{"formula": "Re₃TiN₆", "sg": "P6₃/mcm, No. 193", "xc": "r2SCAN", "bulk modulus [GPa]": 235}
{"formula": "CaYSbTe", "sg": "P4/mmm", "xc": "r2SCAN", "bulk modulus [GPa]": 52}